gas-phase protolysis CoCp(CO)2 + CH3OH → Co(CH3O)(CO)2 + CpH
functional: transition-state theory with Eckart tunneling on ωB97M-V//ωB97X-D3(BJ)
remark: this method missed its lab check on rates; needs a change of spin, so may be far slower
log10 of the triplet-channel high-pressure limiting rate coefficient in cm³ molecule⁻¹ s⁻¹ at 100 °C: -28.2
log10 of the triplet-channel high-pressure limiting rate coefficient in cm³ molecule⁻¹ s⁻¹ at 200 °C: -25.1
log10 of the triplet-channel high-pressure limiting rate coefficient in cm³ molecule⁻¹ s⁻¹ at 300 °C: -23.0
log10 of the triplet-channel high-pressure limiting rate coefficient in cm³ molecule⁻¹ s⁻¹ at 400 °C: -21.5

silyl-transfer reaction BCl₃ + SiHCl₃ → BCl₂SiCl₃ + HCl in the gas phase
functional: transition-state theory with Eckart tunneling on r²SCAN-D4//ωB97X-D3(BJ)
remark: not checked against measurements
log10 of the high-pressure-limit rate constant (cm³ molecule⁻¹ s⁻¹) at 100 °C: -38.2
log10 of the high-pressure-limit rate constant (cm³ molecule⁻¹ s⁻¹) at 200 °C: -33.2
log10 of the high-pressure-limit rate constant (cm³ molecule⁻¹ s⁻¹) at 300 °C: -29.9
log10 of the high-pressure-limit rate constant (cm³ molecule⁻¹ s⁻¹) at 400 °C: -27.5